DFT results

Calculations on an additional Ag atom dissolved in a-SiC:H (42% H) (+1 charge state, Fermi level at the middle of the gap, averaged over supercells using the most stable site in each) with HSE06 on r2SCAN geometries (remark: not checked against measurements; the glass is a bond-switching model) yield a solution energy relative to a free Ag atom of 0.00 eV.
With optB86b-vdW on r2SCAN geometries, we obtain for Rh migration by the vacancy mechanism in ZrC [Fm-3m] (on Zr's site, paired with a vacancy of Zr, rich limits set by the pure elements or spontaneous vacancies, ignoring other compounds) (remark: the same calculation in r2SCAN missed its lab check; a lower path may be missing; diffusion in real samples may be far faster) an Ea for diffusion, equilibrium cv, Zr-rich of 11.04 eV and an Ea for diffusion, equilibrium cv, C-rich of 9.85 eV.
With RPBE//rev-vdW-DF2, we obtain for iridium (100) substrate carrying an adsorbed layer of atomic silicon (1.19 nm² surface supercell) (remark: at best metastable in rev-vdW-DF2) a mean energy of formation per adsorbate from SiH4(g) and H2(g) at 13.4 per nm² of -1.02 eV.
Calculations on an O atom (bonded to 1 Al at 1.73 Å, 1 Zn at 1.94 Å and 1 In at 2.06 Å; 2.8 Å from the defect's centre; 0.2 Å into the amorphous In3GaZn2O8 from the interface) at an O vacancy with added H (charge +1; 0.8 Å into the amorphous In3GaZn2O8 from the interface) in a stack of a-Al2O3/a-In3GaZn2O8 stack with PBEsol ΔSCF on HSE06 geometries (remark: atoms' shifts narrowly missed their lab check; one small model of the interface) yield a ΔEB(O 1s) relative to the same atom in the defect-free system of 0.11 eV, an O 1s initial-state shift referenced to the same atom without the defect of 0.17 eV and a final-state component of the O 1s CLS vs. the same atom in the defect-free cell of -0.06 eV.
Calculations on mode I cleavage on (100) in PdSi [Pnma, #62] (structure of MnP type with axes ordered b < a < c, corrugated cut with 0.03 Å interdigitation of the halves, Pd terminations top and bottom) with RPBE on rescaled r2SCAN geometries (remark: not checked against measurements) yield a relaxed cleavage energy (sum over both faces, 1×1 cell) of 2.52 J/m².
With HISS, we obtain for tungsten substituting for gallium near the interface of amorphous HfO2 on amorphous InGaZnO4 (depth in a-InGaZnO4 = 2.8 Å, relative to interface 1) (remark: one site in one model; shallow levels aren't counted; a lower state of another sort isn't counted) an energetically favored charge state with the Fermi level at the top of the valence band of amorphous InGaZnO4 of 3 e and an equilibrium defect charge in the n-type limit, EF = EC of amorphous InGaZnO4 of 1 e.
Calculations on the second transition state in the aqueous cleavage of the Si-O bond of SiF3-OSi(OH)3 (a cluster model of SiO2) by water (2 further explicit waters, in pure water, associative path; at this point: H transfer) with ωB97M-V/SMD//B3LYP-D4 yield a Si(central)–O(leaving) Wiberg index of 0.66, a q_IAO(central Si) of 2.02 e and a leaving O atom charge (IAO) of -1.03 e.
With BEEF-vdW on rescaled rev-vdW-DF2 geometries, we obtain for H absorbed interstitially below the ferromagnetic Co(0001) surface (10.5 H/nm² adlayer (5 per cell), weakest-bound atom placed in its most stable position at most 2.15 Å beneath the surface, all others adsorbed) (remark: the same calculation in rev-vdW-DF2 missed its lab check on pure metals) an E − E(H on surface) of 0.59 eV.